MACE-MPA-0 (machine-learned potential) predicts that ordered Na0.5Rb0.5LaTe2 (P2/m, no. 10) has a shear modulus (Hill average) of 13.70 GPa, a Young's modulus (Hill average) of 34.65 GPa, a Poisson's ratio (Hill average) of 0.265, a longitudinal speed of sound in a polycrystal of 3.013 km/s, a transverse speed of sound in a polycrystal of 1.704 km/s and an elastic Debye temperature of 165.7 K.
PBEsol predicts that Ga2ZnSeS3 (Cm, no. 8) has a shear modulus (Hill average) of 29.14 GPa, a Young's modulus (Hill average) of 72.95 GPa, a highest zone-centre vibration of the computed cell of 348.6 cm⁻¹, an energy of mixing from ZnGa2Se4 and ZnGa2S4 in the I-42m structure of 3.778 meV/atom, a Poisson's ratio (Hill average) of 0.252 and a longitudinal speed of sound in a polycrystal of 4.529 km/s.
PET-OMat-S+D3(BJ) (machine-learned potential) predicts that ordered K0.5Na0.5PbBr3 (R3, no. 146) has a shear modulus (Hill average) of 4.93 GPa, a Young's modulus (Hill average) of 13.68 GPa, an elastic constant C11 of 28.40 GPa, an elastic constant C12 of 18.35 GPa, an elastic constant C13 of 17.54 GPa and an elastic constant C33 of 21.79 GPa.
PET-MAD-S 1.6 (machine-learned potential) gives Ta3MgC (Pm-3m, no. 221) a shear modulus (Hill average) of 76.36 GPa, a Young's modulus (Hill average) of 202.3 GPa, an elastic constant C11 of 328.7 GPa, an elastic constant C12 of 124.5 GPa, an elastic constant C44 of 62.77 GPa and a Poisson's ratio (Hill average) of 0.325.
PET-OMat-S (machine-learned potential) gives SnGePb (P3m1) a shear modulus (Hill average) of 10.49 GPa, a Young's modulus (Hill average) of 28.53 GPa, an elastic constant C11 of 45.04 GPa, an elastic constant C12 of 26.75 GPa, an elastic constant C13 of 27.43 GPa and an elastic constant C33 of 51.29 GPa.
PET-OMAD-S (machine-learned potential) gives Zn5CdSe3Te3 (P3m1, no. 156) a shear modulus (Hill average) of 21.41 GPa, a Young's modulus (Hill average) of 56.45 GPa, an elastic constant C11 of 79.16 GPa, an elastic constant C12 of 38.69 GPa, an elastic constant C13 of 32.06 GPa and an elastic constant C33 of 103.4 GPa.
PET-OMAD-S+D3(BJ) (machine-learned potential) gives Mg2SeI2 (P-3m1, no. 164) a shear modulus (Hill average) of 23.54 GPa, a Young's modulus (Hill average) of 57.89 GPa, an elastic constant C11 of 80.52 GPa, an elastic constant C12 of 22.68 GPa, an elastic constant C13 of 14.97 GPa and an elastic constant C33 of 59.68 GPa.
PBEsol predicts that ordered Ge0.25Sn0.75O2 (C2/m, no. 12) has a shear modulus (Hill average) of 95.48 GPa, a Young's modulus (Hill average) of 246.4 GPa, a Poisson's ratio (Hill average) of 0.290, a longitudinal speed of sound in a polycrystal of 6.940 km/s and a transverse speed of sound in a polycrystal of 3.771 km/s.
PET-MAD-S 1.6 (machine-learned potential) gives InGaSb2 (I-42d) a shear modulus (Hill average) of 24.58 GPa, a Young's modulus (Hill average) of 62.31 GPa, an elastic constant C11 of 67.18 GPa, an elastic constant C12 of 33.85 GPa, an elastic constant C13 of 33.55 GPa and an elastic constant C33 of 65.32 GPa.
PET-OMAD-S (machine-learned potential) predicts that yttrium orthovanadate (P4/nbm, no. 125) has a shear modulus (Hill average) of 51.68 GPa, a Young's modulus (Hill average) of 138.9 GPa, an energy relative to the I41/amd structure of 76.10 meV/atom, a Poisson's ratio (Hill average) of 0.344, a longitudinal speed of sound in a polycrystal of 6.652 km/s and a transverse speed of sound in a polycrystal of 3.243 km/s. Experiment gives YVO4 (I41/amd) a Young's modulus of 133 GPa and a Poisson's ratio of 0.33 (single crystal, Nd-doped).
SevenNet-0+D3(BJ) (machine-learned potential) predicts that AlRhBr6 (C2, no. 5) has a shear modulus (Hill average) of 8.19 GPa, a Young's modulus (Hill average) of 20.72 GPa and a Poisson's ratio (Hill average) of 0.266.
PET-OMAD-S (machine-learned potential) gives CuAg2AsS4 (I-4, no. 82) a shear modulus (Hill average) of 16.38 GPa, a Young's modulus (Hill average) of 45.51 GPa, an elastic constant C11 of 87.19 GPa, an elastic constant C12 of 65.15 GPa, an elastic constant C13 of 61.77 GPa and an elastic constant C33 of 72.87 GPa.
SevenNet-l3i5 (machine-learned potential) predicts that Y2OSeF2 (R-3m) has a shear modulus (Hill average) of 45.43 GPa, a Young's modulus (Hill average) of 119.0 GPa, an elastic constant C11 of 174.4 GPa, an elastic constant C12 of 93.56 GPa, an elastic constant C13 of 60.45 GPa and an elastic constant C33 of 162.5 GPa.
SevenNet-l3i5+D3(BJ) (machine-learned potential) predicts that NaGeAs (R3m, no. 160) has a shear modulus (Hill average) of 15.47 GPa, a Young's modulus (Hill average) of 39.11 GPa, an elastic constant C11 of 57.95 GPa, an elastic constant C12 of 23.74 GPa, an elastic constant C13 of 12.83 GPa and an elastic constant C33 of 40.66 GPa.
PET-OMAD-S (machine-learned potential) predicts that InGa3P3Bi (R3m, no. 160) has a shear modulus (Hill average) of 26.72 GPa, a Young's modulus (Hill average) of 70.01 GPa, an elastic constant C11 of 98.82 GPa, an elastic constant C12 of 43.97 GPa, an elastic constant C13 of 37.86 GPa and an elastic constant C33 of 116.2 GPa.
PET-OMAD-S (machine-learned potential) predicts that TiSi3C4 (R3m, no. 160) has a shear modulus (Hill average) of 95.15 GPa, a Young's modulus (Hill average) of 245.5 GPa, an elastic constant C11 of 387.4 GPa, an elastic constant C12 of 106.9 GPa, an elastic constant C13 of 83.66 GPa and an elastic constant C33 of 429.7 GPa.